Computed values

When the reaction Mo((CH3)3CN)2Cl2(g) + 4 (CH3)3CNH2(g) → Mo(s) + 6 HCN(g) + 18 CH3(g) + 2 HCl(g) is calculated with ωB97M-V with measured sublimation enthalpies (remark: this method missed its lab check), the change in enthalpy on reaction, ΔH, at 298 K is 42.51 eV.